Calculated properties

Crystal; System; Theory; Remark; Result
(101) surface of α-cristobalite SiO2 with a single-silanol density of 4.9 nm⁻²; "surface O atom (bonded to Si, and to Mn of the adsorbate; 0.2 Å below the adsorbate-free surface's top heavy atom) beside the adsorbed product of the step O-H* + Mn(MeCp)(CO)3 → O-Mn(CO)3* + MeCpH, areal coverage of 0.61 per square nanometer"; PBEsol ΔSCF on r2SCAN+rVV10 geometries; "its lab check passed, but had no case like this; the product may have lower forms"; "O 1s core ionization energy (relative to the vacuum level of the surface with no adsorbate, calibrated using one experimental peak) 536.42 eV; XPS chemical shift of O 1s from the substrate component -1.52 eV"
hydroxylated (-111) surface of monoclinic HfO2 with 2.3 terminal and 2.3 bridging OH groups per nm²; "surface O atom (bonded to Hf, and to Zr of the adsorbate; 0.3 Å above the adsorbate-free surface's top heavy atom) beside the adsorbed product of the step O-H* + O-Zr(C5H5)(NMe2)2* → (O)2Zr(C5H5)(NMe2)* + HNMe2 (earlier: ZrCp(NMe2)3 binds at O-H and loses NMe2 as HNMe2), areal coverage of 0.76 per square nanometer"; r2SCAN ΔSCF on r2SCAN+rVV10 geometries; "its lab check passed, but had no case like this; the product may have lower forms"; "O 1s core ionization energy (relative to the vacuum level of the surface with no adsorbate, calibrated using one experimental peak) 533.94 eV; XPS chemical shift of O 1s from the substrate component -1.26 eV; initial-state part of BE(O 1s) − BE(substrate O 1s) -1.18 eV; O 1s final-state shift vs. the substrate line -0.08 eV"